Computed values

- otherwise H-covered Si(001)-2×1, reaction NH3(g) → NH2* + H* (dissociative adsorption) at neighbouring atoms of two dimers in one row (bare Si and bare Si), 2.36 nm² cell: rev-vdW-DF2//r2SCAN+rVV10 (remark: r2SCAN+rVV10 missed its lab check on barriers) energy barrier measured from the adsorbed state 0.39 eV, apparent activation energy (TS relative to the separated reactants) -1.02 eV, reverse barrier height E<sub>b</sub>,rev 1.44 eV
- clean ruthenium (0001) surface, reaction HfCp(NMe2)3 → Hf(C5H5)(NMe2)2* + NMe2* (HfCp(NMe2)3 = (cyclopentadienyl)tris(dimethylamido)hafnium), 1.01 nm² cell: RPBE//r2SCAN+rVV10 (remark: r2SCAN+rVV10 missed its lab check on barriers; crowded by its periodic images) reaction barrier from the adsorbed state 0.96 eV, apparent barrier (transition state vs. separated reactants) 1.98 eV